Relaxed structures from a DFT study of As on Ge's site next to S on Ge's site in Ge (Fd-3m)

They can include metastable forms and reference structures, such as a clean host or a free molecule. Learned potentials proposed many of the starting structures, and made any amorphous part.

A periodic cell (AsGe254S, charge +1), relaxed in HSE06:
256
Lattice="-11.372 11.372 11.372 11.372 -11.372 11.372 11.372 11.372 -11.372" pbc="T T T"
Ge 11.371 11.368 -8.528
Ge 8.53 14.211 -8.523
Ge 9.957 9.943 -7.106
Ge 7.108 12.79 -7.104
Ge 8.527 5.69 -5.69
Ge 5.689 8.53 -5.689
Ge 11.383 8.516 -5.686
Ge 8.535 11.367 -5.686
Ge 5.69 14.22 -5.686
Ge 7.109 4.265 -4.264
Ge 4.269 7.107 -4.268
Ge 9.95 7.107 -4.266
Ge 15.658 7.08 -4.306
Ge 7.11 9.95 -4.266
Ge 4.273 12.803 -4.263
Ge 2.848 2.839 -2.841
Ge 8.527 2.839 -2.839
Ge 5.687 5.683 -2.846
Ge 11.368 5.683 -2.846
Ge 2.854 8.533 -2.848
Ge 8.53 8.528 -2.844
Ge 14.238 8.502 -2.841
Ge 5.69 11.373 -2.846
Ge 1.422 1.424 -1.42
Ge 7.108 1.414 -1.415
Ge 15.658 4.223 -1.449
Ge 4.269 4.261 -1.422
Ge 9.95 4.263 -1.422
Ge 1.443 7.12 -1.409
Ge 7.109 7.101 -1.428
Ge 12.794 7.101 -1.428
Ge 4.271 9.948 -1.428
Ge 9.952 9.948 -1.422
Ge 7.109 12.792 -1.424
Ge 4.262 15.639 -1.424
Ge 8.53 -0.011 0.01
Ge 0.042 2.839 0.043
Ge 5.689 2.841 0.001
Ge 11.383 2.843 -0.013
Ge 17.059 2.845 0.022
Ge 2.854 5.681 0.004
Ge 8.53 5.685 -0.001
Ge 14.238 5.688 -0.027
Ge 0.001 8.531 0.002
Ge 5.686 8.518 -0.011
Ge 11.375 8.528 -0.001
Ge 2.831 11.361 -0.021
Ge 8.527 11.369 -0.001
Ge 5.68 14.21 -0.006
Ge 2.839 17.057 -0.001
Ge 1.421 -1.423 1.422
Ge 7.106 -1.437 1.438
Ge 12.793 -1.421 1.42
Ge 18.478 -1.405 1.406
Ge -1.421 1.424 1.423
Ge 4.264 1.421 1.42
Ge 9.957 1.423 1.414
Ge 15.631 1.417 1.428
Ge 1.448 4.271 1.449
Ge 7.11 4.263 1.421
Ge 12.809 4.264 1.406
Ge -1.41 7.12 1.444
Ge 4.271 7.101 1.419
Ge 9.952 7.107 1.419
Ge 1.42 9.95 1.42
Ge 7.107 9.934 1.405
Ge 4.247 12.777 1.393
Ge 9.933 12.792 1.437
Ge 1.404 15.637 1.405
Ge 7.102 15.632 1.415
Ge 4.262 18.463 1.437
Ge 19.902 -2.833 2.832
Ge 5.687 0.001 2.843
Ge 11.371 0.001 2.838
Ge 17.059 0 2.844
Ge 8.535 2.843 2.838
Ge 14.214 2.845 2.844
Ge 5.69 5.683 2.844
Ge 11.381 5.688 2.832
Ge 17.053 5.688 2.849
Ge 2.831 8.508 2.832
Ge 8.527 8.528 2.84
Ge 14.209 8.529 2.844
Ge 5.646 11.33 2.8
Ge -0.022 11.361 2.832
Ge 11.367 11.373 2.844
Ge 2.8 14.176 2.8
Ge -0.002 17.057 2.84
Ge 2.843 19.897 2.844
Ge 2.858 2.839 2.859
Ge 0.003 5.681 2.855
Ge -2.849 8.533 2.855
Ge 8.477 14.195 2.859
Ge 5.665 17.007 2.859
Ge 4.247 9.922 4.248
Ge 1.392 12.778 4.248
Ge 7.004 12.764 4.235
Ge 4.234 15.534 4.235
Ge 12.794 -4.263 4.267
Ge 18.48 -4.257 4.256
Ge 4.259 -1.416 4.26
Ge 9.951 -1.42 4.267
Ge 15.636 -1.423 4.264
Ge 1.419 1.421 4.265
Ge 7.108 1.425 4.261
Ge 12.791 1.422 4.264
Ge -1.423 4.261 4.27
Ge 4.273 4.266 4.274
Ge 9.956 4.266 4.256
Ge 15.632 4.266 4.268
Ge -4.269 7.107 4.27
Ge 1.418 7.101 4.272
Ge 7.109 7.106 4.263
Ge 12.785 7.116 4.266
Ge -1.429 9.949 4.272
Ge 9.933 9.966 4.263
Ge -4.264 12.803 4.274
Ge -1.425 15.639 4.263
Ge 1.435 18.463 4.263
Ge 2.799 11.329 5.647
Ge 14.22 -5.684 5.682
Ge 8.627 -5.587 5.715
Ge 5.687 -2.822 5.688
Ge 11.414 -2.8 5.682
Ge 2.842 0.001 5.688
Ge 8.53 0.006 5.682
Ge 14.23 0.017 5.682
Ge 0 2.841 5.69
Ge 5.69 2.843 5.691
Ge 11.372 2.847 5.684
Ge -2.847 5.683 5.688
Ge 2.843 5.683 5.691
Ge 8.532 5.685 5.682
Ge 14.209 5.693 5.686
Ge -5.689 8.53 5.69
Ge -0.012 8.518 5.687
Ge 5.68 8.523 5.681
Ge 11.358 8.541 5.686
Ge -2.847 11.373 5.691
Ge 8.477 11.388 5.666
Ge -5.687 14.22 5.691
Ge -0.007 14.21 5.681
As 5.714 14.244 5.715
Ge 2.858 17.007 5.666
Ge 4.234 12.764 7.005
Ge 12.806 -7.102 7.113
Ge 10.025 -4.189 7.147
Ge 1.437 -1.437 7.107
Ge 7.112 -1.408 7.113
Ge 12.82 -1.394 7.114
Ge -1.416 1.414 7.109
Ge 4.26 1.425 7.109
Ge 9.949 1.427 7.104
Ge -4.265 4.265 7.11
Ge 1.42 4.263 7.111
Ge 7.107 4.267 7.108
Ge 12.792 4.268 7.106
Ge -1.429 7.101 7.11
Ge 4.262 7.106 7.11
Ge 9.949 7.108 7.106
Ge -4.267 9.95 7.111
Ge 1.404 9.934 7.108
Ge 7.102 9.944 7.103
Ge -7.105 12.79 7.109
Ge -1.425 12.792 7.11
Ge 9.922 12.816 7.066
Ge 1.414 15.632 7.103
S 7.586 -6.628 7.587
Ge 11.404 -5.673 8.542
Ge 8.541 -2.81 8.542
Ge 0.009 -0.011 8.531
Ge 5.681 0.006 8.531
Ge 11.375 0.012 8.524
Ge -2.84 2.839 8.528
Ge 2.837 2.843 8.536
Ge 8.525 2.845 8.526
Ge 14.215 2.848 8.526
Ge -5.691 5.69 8.528
Ge -0.002 5.685 8.531
Ge 5.681 5.685 8.533
Ge 11.37 5.688 8.528
Ge -2.845 8.528 8.531
Ge 2.839 8.528 8.528
Ge 8.525 8.526 8.526
Ge -5.687 11.367 8.536
Ge -0.002 11.37 8.528
Ge 5.665 11.388 8.478
Ge 11.344 11.396 8.531
Ge 2.858 14.195 8.478
Ge 8.627 -8.5 8.628
Ge 5.714 -5.587 8.628
Ge 12.79 1.429 9.944
Ge 9.943 4.267 9.944
Ge 7.105 7.108 9.95
Ge 4.262 9.965 9.934
Ge 9.943 9.952 9.944
Ge 1.435 12.792 9.934
Ge 7.065 12.816 9.923
Ge 10.025 -7.068 10.026
Ge 7.146 -4.189 10.026
Ge 4.266 -1.42 9.952
Ge 9.962 -1.399 9.963
Ge 1.413 1.423 9.958
Ge 7.103 1.427 9.95
Ge -1.423 4.263 9.951
Ge 4.256 4.266 9.957
Ge -4.267 7.107 9.951
Ge 1.418 7.107 9.953
Ge 12.79 7.11 9.95
Ge -7.107 9.943 9.958
Ge -1.423 9.948 9.953
Ge 8.53 11.396 11.345
Ge 8.541 -5.673 11.405
Ge 5.681 -2.8 11.415
Ge 2.837 0.001 11.372
Ge 8.523 0.012 11.376
Ge -0.014 2.843 11.384
Ge 5.683 2.847 11.373
Ge 11.36 2.844 11.361
Ge -2.847 5.683 11.369
Ge 2.831 5.688 11.382
Ge 8.527 5.688 11.371
Ge -5.687 8.516 11.384
Ge -0.002 8.528 11.376
Ge 5.685 8.541 11.359
Ge 11.37 8.533 11.371
Ge -8.529 11.368 11.372
Ge 2.843 11.373 11.368
Ge 7.112 -7.102 12.807
Ge 4.266 -4.263 12.795
Ge 1.419 -1.421 12.794
Ge 7.113 -1.394 12.821
Ge 4.263 1.422 12.792
Ge 9.943 1.429 12.791
Ge 1.405 4.264 12.81
Ge 7.105 4.268 12.793
Ge -1.429 7.101 12.795
Ge 4.265 7.115 12.786
Ge 9.949 7.11 12.791
Ge 5.681 0.017 14.231
Ge 2.843 2.845 14.215
Ge 8.525 2.848 14.216
Ge -0.028 5.688 14.239
Ge 5.685 5.693 14.21
Ge -2.842 8.502 14.239
Ge 2.843 8.529 14.21
Ge 4.263 -1.423 15.637
Ge 1.426 1.417 15.632
Ge 4.267 4.266 15.633
Ge -1.45 4.223 15.659
Ge -4.307 7.08 15.659
Ge 2.843 0 17.06
Ge 0.02 2.845 17.06
Ge 4.255 -4.257 18.481
Ge 1.405 -1.405 18.479
Ge 2.831 -2.833 19.903

A periodic cell (AsGe254S, charge +1), relaxed in r2SCAN:
256
Lattice="-11.352 11.352 11.352 11.352 -11.352 11.352 11.352 11.352 -11.352" pbc="T T T"
Ge 12.769 9.931 -9.933
Ge 11.35 11.346 -8.513
Ge 8.515 14.186 -8.508
Ge 9.939 9.925 -7.094
Ge 7.095 12.767 -7.092
Ge 8.511 5.679 -5.68
Ge 5.678 8.515 -5.679
Ge 11.362 8.5 -5.675
Ge 8.518 11.346 -5.676
Ge 5.679 14.194 -5.676
Ge 7.095 4.257 -4.256
Ge 4.261 7.094 -4.26
Ge 9.932 7.094 -4.259
Ge 15.627 7.068 -4.299
Ge 7.096 9.932 -4.258
Ge 4.265 12.78 -4.256
Ge 9.938 12.763 -4.256
Ge 2.842 2.834 -2.836
Ge 8.511 2.834 -2.835
Ge 5.676 5.673 -2.841
Ge 11.347 5.672 -2.841
Ge 2.848 8.517 -2.843
Ge 8.514 8.512 -2.839
Ge 14.211 8.488 -2.835
Ge 11.36 11.341 -2.836
Ge 5.679 11.353 -2.841
Ge 8.516 14.186 -2.839
Ge 5.671 17.031 -2.839
Ge 1.42 1.42 -1.417
Ge 7.094 1.411 -1.412
Ge 15.627 4.215 -1.445
Ge 4.261 4.253 -1.419
Ge 9.932 4.255 -1.42
Ge 1.439 7.106 -1.407
Ge 7.096 7.089 -1.425
Ge 12.77 7.089 -1.425
Ge 4.263 9.931 -1.425
Ge 9.934 9.93 -1.42
Ge 7.096 12.769 -1.421
Ge 4.254 15.611 -1.421
Ge 8.515 -0.011 0.009
Ge 0.043 2.832 0.045
Ge 5.678 2.835 0.001
Ge 11.362 2.838 -0.013
Ge 17.028 2.839 0.021
Ge 2.848 5.671 0.004
Ge 8.514 5.675 -0.001
Ge 14.211 5.679 -0.026
Ge 0 8.516 0.002
Ge 5.676 8.503 -0.01
Ge 11.353 8.513 -0.001
Ge 2.826 11.341 -0.02
Ge 8.511 11.349 -0.001
Ge 5.669 14.185 -0.007
Ge 2.833 17.026 -0.001
Ge 7.093 -1.434 1.435
Ge 12.769 -1.419 1.417
Ge 18.445 -1.404 1.404
Ge -1.419 1.42 1.421
Ge 4.256 1.418 1.418
Ge 9.939 1.42 1.411
Ge 15.602 1.414 1.425
Ge 1.446 4.263 1.448
Ge 7.096 4.255 1.418
Ge 12.785 4.256 1.404
Ge -1.409 7.106 1.441
Ge 4.263 7.089 1.417
Ge 9.934 7.094 1.416
Ge 1.416 9.932 1.418
Ge 7.094 9.917 1.403
Ge 12.768 9.933 1.419
Ge 4.24 12.755 1.391
Ge 9.916 12.768 1.433
Ge 1.402 15.609 1.403
Ge 7.089 15.604 1.412
Ge 4.253 18.431 1.433
Ge 19.867 -2.829 2.827
Ge 5.676 0 2.838
Ge 11.35 0.001 2.833
Ge 17.028 -0.001 2.838
Ge 8.518 2.838 2.833
Ge 14.188 2.839 2.838
Ge 5.679 5.673 2.839
Ge 11.36 5.678 2.827
Ge 17.023 5.678 2.844
Ge 2.826 8.493 2.828
Ge 8.511 8.513 2.835
Ge 14.183 8.514 2.839
Ge -0.022 11.341 2.828
Ge 5.637 11.311 2.797
Ge 11.346 11.352 2.839
Ge 2.796 14.152 2.797
Ge -0.003 17.026 2.835
Ge 2.837 19.861 2.839
Ge 2.853 2.833 2.855
Ge 0.002 5.671 2.85
Ge -2.844 8.517 2.85
Ge 8.463 14.169 2.852
Ge 5.654 16.978 2.852
Ge 18.446 -4.251 4.249
Ge 9.938 4.257 4.249
Ge 4.24 9.904 4.241
Ge 6.995 12.742 4.229
Ge 1.389 12.755 4.241
Ge 4.227 15.511 4.229
Ge 12.772 -4.255 4.259
Ge 4.25 -1.414 4.252
Ge 9.933 -1.417 4.259
Ge 15.608 -1.421 4.256
Ge 1.416 1.418 4.258
Ge 7.095 1.422 4.254
Ge 12.768 1.419 4.256
Ge -1.421 4.253 4.262
Ge 4.265 4.258 4.267
Ge 15.604 4.258 4.26
Ge -4.262 7.094 4.263
Ge 1.415 7.089 4.264
Ge 7.096 7.092 4.256
Ge 12.762 7.102 4.258
Ge -1.427 9.931 4.264
Ge 9.916 9.946 4.255
Ge -4.257 12.78 4.267
Ge -1.423 15.611 4.256
Ge 1.431 18.431 4.255
Ge 2.796 11.311 5.638
Ge 14.194 -5.674 5.672
Ge 8.613 -5.575 5.696
Ge 5.676 -2.818 5.678
Ge 11.395 -2.794 5.67
Ge 2.836 0 5.678
Ge 8.515 0.006 5.672
Ge 14.205 0.016 5.672
Ge 0 2.835 5.679
Ge 5.679 2.838 5.681
Ge 11.352 2.841 5.673
Ge -2.843 5.673 5.677
Ge 2.837 5.673 5.68
Ge 8.516 5.675 5.672
Ge 14.183 5.682 5.676
Ge -5.68 8.515 5.679
Ge -0.012 8.503 5.677
Ge 5.67 8.507 5.671
Ge 11.337 8.525 5.677
Ge -2.843 11.353 5.68
Ge 8.463 11.365 5.656
Ge -5.678 14.194 5.681
Ge -0.008 14.185 5.671
As 5.712 14.227 5.714
Ge 2.85 16.978 5.656
Ge 4.227 12.742 6.997
Ge 12.783 -7.09 7.1
Ge 10.008 -4.181 7.131
Ge 1.433 -1.434 7.094
Ge 7.099 -1.406 7.1
Ge 12.798 -1.391 7.101
Ge 4.252 1.422 7.097
Ge 9.931 1.424 7.092
Ge -4.258 4.257 7.097
Ge 1.416 4.255 7.098
Ge 7.094 4.259 7.096
Ge 12.768 4.259 7.094
Ge -1.427 7.088 7.097
Ge 4.254 7.092 7.097
Ge 9.93 7.095 7.093
Ge 15.599 7.101 7.096
Ge -4.26 9.932 7.098
Ge 1.402 9.917 7.095
Ge 7.089 9.926 7.091
Ge -7.093 12.767 7.097
Ge -1.423 12.769 7.097
Ge 9.905 12.791 7.053
Ge 1.41 15.604 7.091
S 7.593 -6.595 7.595
Ge 11.382 -5.663 8.527
Ge 8.525 -2.807 8.527
Ge 5.671 0.006 8.516
Ge 11.354 0.012 8.509
Ge 2.831 2.838 8.52
Ge 8.509 2.839 8.511
Ge 14.189 2.842 8.511
Ge -0.003 5.674 8.515
Ge 5.671 5.675 8.517
Ge 11.349 5.677 8.513
Ge -2.841 8.512 8.515
Ge 2.833 8.513 8.513
Ge 8.509 8.511 8.511
Ge 14.178 8.523 8.516
Ge -5.677 11.346 8.52
Ge -0.003 11.349 8.513
Ge 5.654 11.365 8.464
Ge 11.325 11.374 8.517
Ge 2.85 14.169 8.464
Ge 8.613 -8.494 8.615
Ge 5.695 -5.576 8.615
Ge 4.257 -1.417 9.935
Ge 9.943 -1.397 9.945
Ge 1.41 1.42 9.94
Ge 7.09 1.424 9.933
Ge 12.767 1.426 9.927
Ge -1.422 4.255 9.933
Ge 4.248 4.257 9.939
Ge 9.925 4.259 9.927
Ge -4.261 7.093 9.933
Ge 1.415 7.094 9.935
Ge 7.091 7.095 9.932
Ge 12.767 7.097 9.932
Ge -7.095 9.925 9.94
Ge -1.421 9.93 9.935
Ge 4.253 9.946 9.917
Ge 9.925 9.933 9.927
Ge 1.431 12.768 9.918
Ge 7.052 12.791 9.907
Ge 10.008 -7.059 10.009
Ge 7.129 -4.181 10.01
Ge 11.34 2.839 11.342
Ge -2.843 5.672 11.349
Ge 5.675 8.525 11.339
Ge 2.837 11.352 11.348
Ge 8.515 11.374 11.326
Ge 8.525 -5.663 11.384
Ge 5.669 -2.793 11.397
Ge 2.831 0.001 11.352
Ge 8.508 0.012 11.356
Ge -0.015 2.838 11.364
Ge 5.672 2.841 11.353
Ge 2.826 5.678 11.361
Ge 8.511 5.677 11.351
Ge -5.677 8.5 11.364
Ge -0.003 8.512 11.355
Ge 11.349 8.517 11.351
Ge -8.514 11.346 11.352
Ge 7.098 -7.09 12.784
Ge 4.257 -4.255 12.773
Ge 7.1 -1.391 12.8
Ge 4.255 1.419 12.77
Ge 9.925 1.426 12.769
Ge 1.402 4.256 12.787
Ge 7.092 4.259 12.77
Ge -1.427 7.089 12.771
Ge 4.257 7.102 12.763
Ge 9.931 7.097 12.768
Ge 5.67 0.017 14.207
Ge 2.837 2.839 14.19
Ge 8.509 2.842 14.191
Ge -0.027 5.679 14.212
Ge 5.675 5.682 14.185
Ge -2.837 8.488 14.212
Ge 2.838 8.514 14.185
Ge 4.255 -1.421 15.61
Ge 1.423 1.414 15.604
Ge -1.447 4.215 15.629
Ge 4.259 4.258 15.606
Ge -4.3 7.068 15.629
Ge 2.837 -0.001 17.03
Ge 0.019 2.84 17.03
Ge 1.402 -1.404 18.446
